Computed values

When the reaction AlClF* → AlCl* + F* on Al/Rh-terminated RhAl(110) is calculated with r2SCAN+rVV10//rev-vdW-DF2 (remark: the same calculation in rev-vdW-DF2 missed its lab check), the forward barrier E_a,fwd, referenced to the adsorbed reactant is 0.97 eV.
When the reaction Si(CH3)3(N(C(CH3)(NCH(CH3)2))(CH(CH3)2))* → iPr-amd* + Si(CH3)3* on Co(0001) (iPr-amd: N,N'-diisopropylacetamidinate) is calculated with rev-vdW-DF2 (remark: this method missed its lab check), the forward barrier E_a,fwd, referenced to the adsorbed reactant is 1.45 eV and the E_TS − E(gas-phase reactant) is 0.50 eV.
We ran optB88-vdW//rev-vdW-DF2 on dissociation of adsorbed C2H4 into 2 adsorbed CH2 on the Al/Sc-terminated Al3Sc(111) surface (remark: the same calculation in rev-vdW-DF2 missed its lab check) and found that its forward barrier E_a,fwd, referenced to the adsorbed reactant is 1.33 eV and its E_TS − E(gas-phase reactant) is 0.37 eV.
When the reaction BH3* → BH2* + H* on Ru(0001) precovered with 5.9 Cl per nm² (1.02 nm² cell) is calculated with r2SCAN+rVV10//rev-vdW-DF2 (remark: the same calculation in rev-vdW-DF2 missed its lab check on clean surfaces' barriers), the forward barrier E_a,fwd, referenced to the adsorbed reactant is 0.23 eV, the reverse E_a relative to isolated adsorbed products is 0.56 eV and the ΔΔE_TS (covered − clean, each vs. gas phase) is 0.89 eV.
When *SiClOH → *OH + *SiCl on the Si-terminated (112) facet of tetragonal-phase MoSi2 is calculated with RPBE//rev-vdW-DF2 (remark: the surface itself rearranges), the forward barrier E_a,fwd, referenced to the adsorbed reactant is 0.47 eV.
When the reaction CH2CH* → CH2* + CH* on Cu(111) is calculated with optB88-vdW//rev-vdW-DF2 (remark: the same calculation in rev-vdW-DF2 missed its lab check), the forward barrier E_a,fwd, referenced to the adsorbed reactant is 1.68 eV.
When the reaction Ni(CH2CHCH2)(Cp)* → Ni(cyclo[CCHCHCHCH])(CH2CHCH2)* + H* on Ni(111) is calculated with r2SCAN+rVV10//rev-vdW-DF2 (remark: the same calculation in rev-vdW-DF2 missed its lab check), the forward barrier E_a,fwd, referenced to the adsorbed reactant is 0.50 eV and the E_TS − E(gas-phase reactant) is -0.68 eV.
We ran RPBE//rev-vdW-DF2 on hydrogen loss from adsorbed SiHI (SiHI* → SiI* + H*) on the Ni/Si-terminated NiSi(010) slab with bulk axes b < a < c and found that its forward barrier E_a,fwd, referenced to the adsorbed reactant is 0.23 eV.
When the reaction Ta(NH3)F5* → Ta(NH2)F5* + H* on N-terminated ε-TaN(10-11) is calculated with optB88-vdW//rev-vdW-DF2 (remark: the same calculation in rev-vdW-DF2 missed its lab check; the barrier may be far too high, as the path may not begin at the reactant's lowest pose), the forward barrier E_a,fwd, referenced to the adsorbed reactant is 1.69 eV.
When Si3H8(ads) → SiH3SiHSiH3(ads) + H(ads) on Si-terminated tetragonal WSi2(112) is calculated with optB88-vdW//rev-vdW-DF2 (remark: the same calculation in rev-vdW-DF2 missed its lab check), the forward barrier E_a,fwd, referenced to the adsorbed reactant is 0.39 eV and the E_TS − E(gas-phase reactant) is -0.24 eV.
When the reaction Mo(NH2)Cl3* → Mo(HCl)(NH)Cl2* on Mo/N-terminated β-Mo2N(001) is calculated with r2SCAN+rVV10//rev-vdW-DF2 (remark: the same calculation in rev-vdW-DF2 missed its lab check; may include the slab's own magnetism), the forward barrier E_a,fwd, referenced to the adsorbed reactant is 3.06 eV.
We ran RPBE//rev-vdW-DF2 on I loss from TiI2* to give TiI* and I* on Si-terminated C49-TiSi2(021) (a axis shortest, b axis longest) and found that its forward barrier E_a,fwd, referenced to the adsorbed reactant is 0.45 eV.
When the reaction IrO(CH2CHCH2)* → IrO* + CH2CHCH2* on Ir(111) is calculated with optB88-vdW//rev-vdW-DF2 (remark: the same calculation in rev-vdW-DF2 missed its lab check), the forward barrier E_a,fwd, referenced to the adsorbed reactant is 0.43 eV.
When the reaction CH3CH(CH2)CH3* → CH3C(CH2)CH3* + H* on Al/Co-terminated CoAl(110) is calculated with RPBE//rev-vdW-DF2, the forward barrier E_a,fwd, referenced to the adsorbed reactant is 0.39 eV.
When the reaction CH3CH(CH3)O* → CH3C(CH3)O* + H* on Rh(111) is calculated with optB88-vdW//rev-vdW-DF2 (remark: the same calculation in rev-vdW-DF2 missed its lab check), the forward barrier E_a,fwd, referenced to the adsorbed reactant is 0.69 eV.
When the reaction Ti(N(CH3)2)(Cp)* → Ti(Cp)* + N(CH3)2* on Al-terminated γ-TiAl(110) is calculated with r2SCAN+rVV10//rev-vdW-DF2 (remark: the same calculation in rev-vdW-DF2 missed its lab check; the energy of spin polarization is rev-vdW-DF2's; the slab's lower magnetic state isn't used), the forward barrier E_a,fwd, referenced to the adsorbed reactant is 1.08 eV.
We ran rev-vdW-DF2 on CHCHC* → CHC* + CH* on Ni-terminated δ-Ni2Si(100) (lattice parameters b < a < c) (remark: this method missed its lab check) and found that its forward barrier E_a,fwd, referenced to the adsorbed reactant is 1.95 eV.
We ran rev-vdW-DF2 on the reaction Ta(C2H4)Cl4* → TaCl4* + C2H4* on Al-terminated Al3Ta(110) (remark: this method missed its lab check) and found that its forward barrier E_a,fwd, referenced to the adsorbed reactant is 0.72 eV.
When decomposition of surface-bound SiH3Cl to SiH3* and Cl* on Ru/Si-terminated CsCl-type RuSi (110) is calculated with optB88-vdW//rev-vdW-DF2 (remark: the same calculation in rev-vdW-DF2 missed its lab check; the saddle has no imaginary mode on a rigid slab; it probably has a faster way to split), the forward barrier E_a,fwd, referenced to the adsorbed reactant is 0.83 eV and the E_TS − E(gas-phase reactant) is -0.66 eV.
We ran rev-vdW-DF2 on the reaction C2H6* → C2H5* + H* on Al-terminated RuAl(100) (remark: this method missed its lab check) and found that its forward barrier E_a,fwd, referenced to the adsorbed reactant is 1.40 eV and its E_TS − E(gas-phase reactant) is 1.20 eV.
When the reaction TaH2(Cp)* → TaH(Cp)* + H* on Si-terminated TaSi2(10-12) is calculated with optB88-vdW//rev-vdW-DF2 (remark: the same calculation in rev-vdW-DF2 missed its lab check; the surface itself rearranges), the forward barrier E_a,fwd, referenced to the adsorbed reactant is 0.28 eV.
We ran RPBE//rev-vdW-DF2 on the elementary step CHCHCCCH* → CHCHC* + CHC* on CoSi(100) with mixed Co/Si termination and found that its forward barrier E_a,fwd, referenced to the adsorbed reactant is 1.19 eV.
We ran r2SCAN+rVV10//rev-vdW-DF2 on the reaction Mo(PhEt)2* → Mo(cyclo[C(CHCH3)CHCHCHCHCH])(PhEt)* + H* on Mo(321) (PhEt: ethylbenzene) (remark: the same calculation in rev-vdW-DF2 missed its lab check) and found that its forward barrier E_a,fwd, referenced to the adsorbed reactant is 0.43 eV and its E_TS − E(gas-phase reactant) is -5.95 eV.
We ran RPBE//rev-vdW-DF2 on the bond scission of adsorbed AlH(CH3) that gives AlH* and CH3* on the Al-terminated (110) surface of Al3Ti (remark: the saddle is mainly another motion than the bond's breaking) and found that its forward barrier E_a,fwd, referenced to the adsorbed reactant is 0.61 eV.
We ran RPBE//rev-vdW-DF2 on HCO* → CO* + H* on the Sc/Si-terminated ScSi(010) surface (lattice constants c < a < b) (remark: the program warned about an electronic state) and found that its forward barrier E_a,fwd, referenced to the adsorbed reactant is 0.53 eV.
We ran rev-vdW-DF2 on the splitting of adsorbed Si3H8 into adsorbed SiH3SiH2SiH2 and one hydrogen adatom on Si-terminated CoSi2(111) with silicon predeposited at an areal density of 16.1 atoms/nm² (1.12 nm² surface supercell) (remark: this method missed its lab check on clean surfaces' barriers) and found that its forward barrier E_a,fwd, referenced to the adsorbed reactant is 0.57 eV, its reverse E_a relative to isolated adsorbed products is 1.49 eV and its E_TS − E(gas-phase reactant) is 0.08 eV.
When the reaction SiH* → H* + Si* on Si-terminated ZrSi2(021) (axes c < a < b) is calculated with r2SCAN+rVV10//rev-vdW-DF2 (remark: the same calculation in rev-vdW-DF2 missed its lab check), the forward barrier E_a,fwd, referenced to the adsorbed reactant is 0.64 eV.
When H atom transfer from adsorbed C2H2 to the Si-terminated NiSi2(111) surface, leaving CHC* is calculated with optB88-vdW//rev-vdW-DF2 (remark: the same calculation in rev-vdW-DF2 missed its lab check), the forward barrier E_a,fwd, referenced to the adsorbed reactant is 1.56 eV and the E_TS − E(gas-phase reactant) is -0.30 eV.
We ran rev-vdW-DF2 on the reaction SiBrCl2* → SiCl2* + Br* on Si-terminated Mo3Si(110) (remark: this method missed its lab check) and found that its forward barrier E_a,fwd, referenced to the adsorbed reactant is 0.19 eV.
We ran rev-vdW-DF2 on the reaction Cu(acac)2* → Cu(CH3C(O)CHC(CH2)O)(acac)* + H* on Al-terminated θ-CuAl2(001) precovered with 2.7 CH3CH(CH2)CH3 per nm² (1.83 nm² cell, acac: acetylacetonate) (remark: this method missed its lab check on clean surfaces' barriers; the surface itself rearranges; it may split as it lands; the search may have missed a lower arrangement of the layer) and found that its forward barrier E_a,fwd, referenced to the adsorbed reactant is 1.02 eV.
We ran rev-vdW-DF2 on the elementary step CH3N* → CH3* + N* on the Si-terminated (011) surface of MnP-type RhSi (axes b < a < c) (remark: this method missed its lab check) and found that its forward barrier E_a,fwd, referenced to the adsorbed reactant is 2.11 eV.
When the reaction CH3C(O)CHC(CH2)O* → CH3C(O)CHCCH2* + O* on Si-terminated PtSi(011) (axes b < a < c) is calculated with optB88-vdW//rev-vdW-DF2 (remark: the same calculation in rev-vdW-DF2 missed its lab check), the forward barrier E_a,fwd, referenced to the adsorbed reactant is 1.33 eV.